Calculated properties

GaAlSb2 (space group P-4m2), H interstitial (H_i), alloy with ordered site occupancies
functional: r2SCAN+rVV10
nearest-neighbour distance dNN of H (neighbour: Sb), charge +1: 1.74 angstrom
nearest-neighbour distance dNN of H (neighbour: Al), charge -1: 1.81 angstrom